Calculated properties

PBEsol on HSE06 geometries predicts that a Ca–vacancy defect pair (Ca<sub>Al</sub>–V<sub>O</sub>) in alpha-aluminum(III) oxide (R-3c, No. 167) (charge +2, spin 1/2, about C1 symmetry, nucleus: O with 3 Al at 1.89 to 2.02 Å and 1 Ca at 2.78 Å, with the most spin) has an isotropic hyperfine parameter a for ¹⁷O of -25.6 MHz, an anisotropic ¹⁷O hyperfine coupling constant b (A∥ = a + 2b) of -84.2 MHz, a C<sub>Q</sub>(¹⁷O) of -8.10 MHz and a Voronoi spin population of the atom of 0.553 electrons.
PBEsol on HSE06 geometries predicts that a Sn–W defect pair (Sn<sub>Hf</sub>–W<sub>Hf</sub>) in monoclinic hafnium(IV) oxide (P2<sub>1</sub>/c, No. 14) (charge -1, spin 1/2, about C1 symmetry, nucleus: O with 2 Hf at 2.01 to 2.10 Å and 1 Sn at 2.06 Å, 4.61 Å from the atom with the most spin) (remark: this charge is never the stable one; may be spin-contaminated) has an isotropic hyperfine parameter a for ¹⁷O of 31.3 MHz, an anisotropic ¹⁷O hyperfine coupling constant b (A∥ = a + 2b) of 5.16 MHz, a C<sub>Q</sub>(¹⁷O) of -1.67 MHz and a Voronoi spin population of the atom of -0.033 electrons.
hybrid DFT (HSE06) predicts that Ga on Zr's site next to a vacancy of O in monoclinic ZrO2 (P21/c) (charge -2, spin 1/2, on the O site with 3 Zr at a mean 2.09 Å, about C1 symmetry, nucleus: O with 4 Zr at 2.15 to 2.27 Å, 3.98 Å from the atom with the most spin) has an isotropic hyperfine parameter a for ¹⁷O of -1.93 MHz, an anisotropic ¹⁷O hyperfine coupling constant b (A∥ = a + 2b) of -2.49 MHz, a C<sub>Q</sub>(¹⁷O) of -0.61 MHz, a η<sub>EFG</sub> of 0.22, a Voronoi spin population of the atom of 0.031 electrons and a site-projected net spin of p character (PAW sphere) of 0.009 electrons.
hybrid DFT (HSE06) predicts that Tc replacing Zn in zinc monoxide (charge +2, spin 1/2, about Cs symmetry, nucleus: O with 3 Zn at 1.95 to 1.97 Å and 1 Tc at 2.15 Å, 2.15 Å from the atom with the most spin) (remark: the ground state is unsure; rough, as it's sensitive to the k-mesh) has an isotropic hyperfine parameter a for ¹⁷O of 2.04 MHz and an anisotropic ¹⁷O hyperfine coupling constant b (A∥ = a + 2b) of -1.93 MHz.
r2SCAN on HSE06 geometries gives a Li–vacancy defect pair (Li<sub>Mg</sub>–V<sub>Mg</sub>) in magnesium monoxide (charge -1, spin 1, about C2v symmetry, nucleus: O with 5 Mg at 2.02 to 2.07 Å, 3.06 Å from the atom with the most spin, mean of 2 alike) (remark: in a test radical the isotropic part was over 25% off the all-electron value) an isotropic hyperfine parameter a for ¹⁷O of -6.81 MHz and an anisotropic ¹⁷O hyperfine coupling constant b (A∥ = a + 2b) of -7.40 MHz.
DD-PBE0 on HSE06 geometries gives Sc replacing Sn in rutile tin(IV) oxide (charge 0, spin 1/2, about Cs symmetry, nucleus: O with 2 Sn at 2.16 to 2.18 Å and 1 Sc at 2.26 Å, with the most spin) an isotropic hyperfine parameter a for ¹⁷O of -50.0 MHz, an anisotropic ¹⁷O hyperfine coupling constant b (A∥ = a + 2b) of -129 MHz, a C<sub>Q</sub>(¹⁷O) of -13.7 MHz and a Voronoi spin population of the atom of 0.882 electrons.
DD-PBE0 on HSE06 geometries predicts that Ru replacing Ti in tetragonal strontium titanium trioxide (I4/mcm, No. 140) (charge -1, spin 1/2, about C4h symmetry, nucleus: O with 1 Ti at 1.89 Å, 1 Ru at 2.00 Å and 3 Sr at 2.68 to 2.85 Å, 2.0 Å from the atom with the most spin, mean of 4 alike) (remark: some of the distortion may be the host's own) has an isotropic hyperfine parameter a for ¹⁷O of -0.64 MHz, an anisotropic ¹⁷O hyperfine coupling constant b (A∥ = a + 2b) of -7.20 MHz, a C<sub>Q</sub>(¹⁷O) of -3.07 MHz and a Voronoi spin population of the atom of 0.051 electrons.
hybrid DFT (HSE06) predicts that Ni replacing Ge in rutile germanium(IV) oxide (P4<sub>2</sub>/mnm, No. 136) (charge -2, spin 1, about D2h symmetry, nucleus: O with 3 Ge at 1.86 to 1.90 Å, 4.38 Å from the atom with the most spin, mean of 2 alike) has an isotropic hyperfine parameter a for ¹⁷O of -4.30 MHz, an anisotropic ¹⁷O hyperfine coupling constant b (A∥ = a + 2b) of -0.35 MHz, a C<sub>Q</sub>(¹⁷O) of 7.70 MHz, a η<sub>EFG</sub> of 0.12, a Voronoi spin population of the atom of 0.003 electrons and a s-orbital spin population in the atom's PAW sphere of 0.001 electrons.
hybrid DFT (HSE06) gives Cl on O's site next to Li on Ga's site in β-Ga2O3 (C2/m) (charge 0, spin 1/2, on the Ga site with 4 O at a mean 1.84 Å and the O site with 3 Ga at a mean 1.91 Å, about C1 symmetry, nucleus: O with 3 Ga at 1.86 to 2.02 Å, 2.45 Å from the atom with the most spin) an isotropic hyperfine parameter a for ¹⁷O of -39.2 MHz, an anisotropic ¹⁷O hyperfine coupling constant b (A∥ = a + 2b) of -27.5 MHz, a C<sub>Q</sub>(¹⁷O) of 2.81 MHz, a η<sub>EFG</sub> of 0.11, a Voronoi spin population of the atom of 0.157 electrons and a s-orbital spin population in the atom's PAW sphere of 0.006 electrons.
r2SCAN on HSE06 geometries predicts that Ir on Ti's site in rutile TiO2 (P42/mnm) (charge +1, spin 1, about D2h symmetry, nucleus: O with 3 Ti at 1.94 to 1.97 Å, 4.08 Å from the atom with the most spin, mean of 8 alike) (remark: in a test radical the isotropic part was over 25% off the all-electron value) has an isotropic hyperfine parameter a for ¹⁷O of -0.57 MHz and an anisotropic ¹⁷O hyperfine coupling constant b (A∥ = a + 2b) of -0.50 MHz.
DD-PBE0 on HSE06 geometries predicts that a Ga–N defect pair (Ga<sub>Hf</sub>–N<sub>O</sub>) in hafnium zirconate (Pc, No. 7) (polar orthorhombic phase, Hf and Zr in alternate (001) planes, charge +1, spin 1/2, on the O site with 2 Hf and 1 Zr at a mean 2.11 Å, about C1 symmetry, nucleus: O with 1 N at 1.38 Å, 1 Hf at 2.14 Å and 1 Zr at 2.31 Å, 1.38 Å from the atom with the most spin) has an isotropic hyperfine parameter a for ¹⁷O of -9.08 MHz, an anisotropic ¹⁷O hyperfine coupling constant b (A∥ = a + 2b) of -23.2 MHz, a C<sub>Q</sub>(¹⁷O) of -11.8 MHz and a Voronoi spin population of the atom of 0.126 electrons.
DD-PBE0 on HSE06 geometries predicts that a La–Si defect pair (La<sub>Hf</sub>–Si<sub>Hf</sub>) in hafnon (hafnium(IV) silicate) (charge -2, spin 1/2, about C1 symmetry, nucleus: O with 2 Si at 1.64 to 1.77 Å and 1 La at 2.41 Å, 1.77 Å from the atom with the most spin) has an isotropic hyperfine parameter a for ¹⁷O of -46.2 MHz, an anisotropic ¹⁷O hyperfine coupling constant b (A∥ = a + 2b) of -9.01 MHz, a C<sub>Q</sub>(¹⁷O) of -5.06 MHz and a Voronoi spin population of the atom of 0.055 electrons.
r2SCAN on HSE06 geometries predicts that O on As's site next to Se on As's site in zinc-blende GaAs (F-43m) (charge +1, spin 1/2, about Cs symmetry, nucleus: O with 3 Ga at 2.01 to 2.02 Å, part of the defect, 2.98 Å from the atom with the most spin) (remark: this charge is never the stable one; in a test radical the isotropic part was over 25% off the all-electron value) has an isotropic hyperfine parameter a for ¹⁷O of -101 MHz and an anisotropic ¹⁷O hyperfine coupling constant b (A∥ = a + 2b) of -7.95 MHz.
PBEsol on HSE06 geometries predicts that Cu replacing Y in cubic yttrium sesquioxide (Ia-3, No. 206) (charge +2, spin 1, on the Y site with 6 O at a mean 2.28 Å, about C1 symmetry, nucleus: O with 4 Y at 2.24 to 2.33 Å, 2.8 Å from the atom with the most spin) (remark: a lower, rearranged state exists) has an isotropic hyperfine parameter a for ¹⁷O of -1.97 MHz, an anisotropic ¹⁷O hyperfine coupling constant b (A∥ = a + 2b) of -7.10 MHz, a C<sub>Q</sub>(¹⁷O) of -1.74 MHz and a Voronoi spin population of the atom of 0.092 electrons.
PBEsol on HSE06 geometries predicts that Ga on Zn's site next to Li on Zn's site in InGaZnO4 (P2/m) (Ga and Zn ordered in rows, charge +1, spin 1/2, about C1 symmetry, nucleus: O with 1 Ga at 1.92 Å, 1 Li at 2.01 Å and 1 Zn at 2.04 Å, with the most spin) has an isotropic hyperfine parameter a for ¹⁷O of -22.3 MHz, an anisotropic ¹⁷O hyperfine coupling constant b (A∥ = a + 2b) of -78.4 MHz, a C<sub>Q</sub>(¹⁷O) of -6.92 MHz and a Voronoi spin population of the atom of 0.528 electrons.
PBEsol on HSE06 geometries gives a C–Na defect pair (C<sub>O</sub>–Na<sub>i</sub>) in quartz (silicon(IV) oxide) (P3<sub>2</sub>21, No. 154) (charge 0, spin 1/2, about C1 symmetry, nucleus: O with 2 Si at 1.60 Å, 2.79 Å from the atom with the most spin) an isotropic hyperfine parameter a for ¹⁷O of -3.62 MHz, an anisotropic ¹⁷O hyperfine coupling constant b (A∥ = a + 2b) of -4.01 MHz, a C<sub>Q</sub>(¹⁷O) of -5.41 MHz and a Voronoi spin population of the atom of 0.024 electrons.